DFT results

PBEsol on HSE06 geometries gives Mo in an interstitial position in corundum (Al2O3) (charge +2, spin 1, about S6 symmetry, nucleus: Al with 6 O at 1.82 to 2.00 Å, 3.71 Å from the atom with the most spin, mean of 6 alike) a quadrupole coupling eQVzz/h of ²⁷Al of -2.84 MHz and a net spin on the atom (in its Voronoi cell) of 0.003 electrons. PBEsol gives substitutional Al on the Sc site at the Al3Sc(111)/Ru(0001) coincidence interface (one antisite atom per 0.87 nm², matched at 3:13 surface cells, rotated by 16.1°, Ru strained by 2.7% and 2.7%) (remark: the same calculation in r2SCAN missed its lab check; an idealized interface, with no sites tried inside the Ru; the conductor would break within itself first) a Rice-Wang change in the work of separation per antisite atom (negative if embrittling) (antisite atom on the Ru fracture surface) of 0.58 eV. r2SCAN predicts that an interfacial O-vacancy–NH complex at the orthorhombic Hf0.5Zr0.5O2(100)/amorphous SiO2 interface (0.3 Å from interface 1, on the orthorhombic Hf0.5Zr0.5O2 side) (remark: one site in one model; this method missed its lab check) has a N-H bond length (charge state 0) of 1.022 Å, a harmonic N-H stretch wavenumber (charge state 0) of 3407 cm-1, an anharmonic N-H stretch wavenumber (charge state 0) of 3255 cm-1, a harmonic N-D stretch wavenumber (charge state 0) of 2490 cm-1 and an anharmonic N-D stretch wavenumber (charge state 0) of 2408 cm-1. HSE06 gives an O vacancy next to a Ge-on-Y substitution in cubic O3Y2 (Ia-3, #206) (charge 0, spin 1/2, on the Y site with 6 O at a mean 2.28 Å, about C1 symmetry, nucleus: Y with 5 O at 2.17 to 2.31 Å, 3.71 Å from the atom with the most spin) (remark: this charge is never the stable one; the isotropic part lacks core polarization) a principal ⁸⁹Y hyperfine value (smallest in size) of -19.5 MHz, a principal ⁸⁹Y hyperfine value (middle in size) of -19.7 MHz and a principal ⁸⁹Y hyperfine value (largest in size) of -27.7 MHz.